Computed values

Compound  System  Theory  Remark  Result
gaseous ZrF3(NH3)  name: amminetrifluorozirconium  ωB97M-V//ωB97X-D3(BJ)  not checked against measurements  AIE 5.96 eV
an isolated pair of neutral Si atoms  lowest electronic state found, classical scattering by the repulsive part of the potential, by centre-of-mass energy  scalar-relativistic PBE0  not checked against measurements  elastic momentum-transfer cross section Qm at 100 eV 2.73 Å²; elastic momentum-transfer cross section Qm at 300 eV 1.46 Å²; elastic momentum-transfer cross section Qm at 1000 eV 0.676 Å²; elastic momentum-transfer cross section Qm at 3000 eV 0.268 Å²